Simulation summary

Task: estimate the r2SCAN+rVV10 result for Sn substituting for Sb in SbSeCl [R-3m] (1 in 8) (remark: doubtful: it includes the strain energy of another functional's geometry).
Answer: energy of substitution -0.26 eV

Q: What does HSE give for tungsten-site tantalum (6-fold site) in HfW2 [P6_3/mmc] (site fraction 1/24)?
A: The energy of substitution is 0.14 eV.

Task: estimate the SevenNet-0+D3(BJ) (machine-learned potential) result for oxygen-site fluorine (2-fold site) in ZnP2O4H4 [Pmma] (site fraction 1/16).
Answer: energy of substitution -0.37 eV

Q: What does optPBE-vdW give for niobium-site molybdenum (next to 1 C and 4 N) in AlNbCN [P3m1] (site fraction 1/12) (remark: doubtful: it includes the strain energy of another functional's geometry)?
A: The energy of substitution is 1.25 eV.

Q: What does HSE give for magnesium-site indium (site 1 of 2) in beta-MgMoO4 (site fraction 1/4) (remark: doubtful: it includes the strain energy of another functional's geometry)?
A: The energy of substitution is 4.67 eV.

Q: What does BEEF-vdW give for germanium-site antimony (site 2 of 7) in Y4Ge7 [P2_1] (site fraction 1/28) (remark: doubtful: it includes the strain energy of another functional's geometry)?
A: The energy of substitution is 0.34 eV.

Q: What does BLYP give for tin-site calcium in Ta3Sn [Pm-3n] (site fraction 1/8) (remark: doubtful: it includes the strain energy of another functional's geometry)?
A: The energy of substitution is 2.18 eV.

Task: estimate the GGA-PBEsol result for germanium-site antimony in HfGe2SiO8 [C2/m] (site fraction 1/4).
Answer: energy of substitution 2.60 eV